Simulation summary

C4H8N10O8 (space group P-1), at 6 GPa
functional: HSE06+D3(BJ)
computed lowest direct band-gap energy E_dir: 3.694 eV
orientationally averaged effective hole mass (harmonic average): 2.950 m0

ordered Ta1.5Nb0.5O3 (space group P-1), [100] axis strained uniaxially by +2.4%
functional: r2SCANh
computed electronic band gap: 1.0 eV

Ag2SnSiTe4 (space group P1)
functional: DFT (r2SCAN)
remark: doubtful: it includes the strain energy of another functional's geometry
energy relative to the Fmm2 ordering: 55.11 meV/atom

KZnP (space group P-6m2), on the lattice of RbZnP
functional: PET-MAD-S 1.6 (machine-learned potential)
single-crystal elastic constant C44: 11.07 GPa
Poisson's ratio (Voigt–Reuss–Hill average): 0.205
longitudinal sound speed in the polycrystalline material: 4.689 km s⁻¹
isotropic aggregate VS: 2.855 km s⁻¹
θD from the mean sound velocity: 317.5 K

Co3Pd5 (space group P4/mmm), +1.5% biaxial strain in the (001) plane
functional: DFT-PBEsol
average DOS within approximately ±0.2 eV of the Fermi level: 1.115 states/eV per atom
spin polarization near EF: -73.49 %
highest spin moment of any atom: 1.986 μ_B
magnetocrystalline anisotropy energy (positive for an easy axis): -0.086 meV/atom
Ku: -1.040 MJ/m³
element-resolved orbital moment for the most magnetic element: 0.103 μ_B

PbMg2Cl6 (space group P-31m), +3.38% shear strain between [1-100] and [11-20]
functional: LAK
strong-absorption onset (α = 10 μm⁻¹): 4.991 eV
spectral reflectance at 589 nm: 9.329 %
real refractive index (589 nm): 1.879
extinction coefficient κ (λ = 589 nm): 0.000
real refractive index (193 nm): 1.812
extinction coefficient κ (λ = 193 nm): 1.351

1T-VTe2, nonmagnetic calculation
functional: rev-vdW-DF2
a: 3.594 angstrom
unit cell dimension c: 6.572 angstrom
calculated density: 6.913 g/cc
mean nearest-neighbor separation: 2.687 angstrom
experimental value: VTe2 (CdI2 type, P-3m1): a = 3.689, c = 6.405 Å

TiWV2C4 (space group C2/m)
functional: PET-OMat-S (machine-learned potential)
lowest q = 0 optical phonon frequency ν_opt (minus sign if imaginary): 92.95 cm⁻¹

InAl2P2As (space group P3m1), at the lattice parameters of GaAl2P2As
functional: DFT (r2SCAN)
conduction-band effective mass: 0.38 m0

KV2S2O (space group P4/mmm), +1.6% equibiaxial strain in (001)
functional: DFT (r2SCAN)
average DOS within approximately ±0.4 eV of the Fermi level: 0.315 states/eV per atom
highest spin moment of any atom: 1.768 μ_B
E_strain: 6.965 meV/atom
avg. in-plane stress (+ = tension): 3.764 GPa

Sc2Ti6N (space group Fm-3m), [001] axis strained uniaxially by +1.5%
functional: CHGNet 0.3.0 (machine-learned potential)
E_strain: 0.257 meV/atom
stress along the uniaxial loading direction (positive for tension): 0.356 GPa

L12 FePd3 (space group Pm-3m), no spin
functional: WC
volume per atom: 14 Å³ per atom